DFT results

HfTaMn3Co5Sb5 (space group R3m, No. 160) by r2SCAN meta-GGA -> mass per unit volume 9.21 g cm⁻³, cohesive energy Ec 4.31 eV per atom, density of states at the Fermi level 0.335 per eV per atom
WSi12As6 (space group R-3, No. 148) by HSE06 hybrid DFT -> calculated VBM–CBM gap 0.06 eV
Ba2Pd intermetallic (space group I4_1/amd, No. 141), (101) face by GGA-PBEsol -> work function φ 2.30 eV
VRu3 (space group Pm-3m) by GGA-PBEsol -> atomic volume 13.3 Å³/atom